Q: What does RPBE at r2SCAN's lattice give for C on Si's site next to P on Si's site in β-Si3N4 (space group P63/m) (charge +1, Cs symmetry)?
A: The mean distance from C to 3 N neighbours (for the defect's C) is 1.401 Å and the bond length P-N (the shortest at the defect) is 1.558 Å.